Calculated properties

Rh self-diffusion along the coherent interface of Rh(111) with Ru(0001), 1:1 surface cells in registry, relative rotation 0°, ruthenium strained by -0.6% and -0.6% | DFT-r2SCAN (remark: this method missed its lab check; an idealized interface) | energy barrier for rhodium-vacancy migration parallel to [-101] 1.85 eV | energy barrier for rhodium-vacancy migration parallel to [1-21] 1.85 eV | rhodium self-interstitial migration barrier, [-101] direction 0.17 eV | rhodium self-interstitial migration barrier, [1-21] direction 0.17 eV
Rh self-diffusion in bulk fcc Rh | DFT-PBEsol (remark: the same calculation in r2SCAN missed its lab check) | migration barrier of the Rh vacancy 2.03 eV | migration barrier of the Rh self-interstitial 0.18 eV
Rh self-diffusion along the coincidence interface of Rh(111) with O-terminated α-quartz SiO2(0001), matched at 13:4 surface cells, rotated by 13.9°, SiO2 strained by -1.5% and -1.5% | DFT-PBEsol (remark: the same calculation in r2SCAN missed its lab check; an idealized interface) | energy barrier for rhodium-vacancy migration parallel to [-101] 1.98 eV | energy barrier for rhodium-vacancy migration parallel to [1-21] 1.98 eV
Rh self-diffusion along the coincidence interface of Rh(111) with Al-terminated α-Al2O3(0001), 3:1 coincidence cell, rotation angle 30°, Al<sub>2</sub>O<sub>3</sub> strained by -2.2% and -2.2% | RPBE (remark: the same calculation in r2SCAN missed its lab check; an idealized interface; the cell's two interfaces act on each other across the thin layer) | energy barrier for rhodium-vacancy migration parallel to [-101] 1.46 eV | energy barrier for rhodium-vacancy migration parallel to [1-21] 1.46 eV | rhodium self-interstitial migration barrier, [-101] direction 1.32 eV | rhodium self-interstitial migration barrier, [1-21] direction 1.32 eV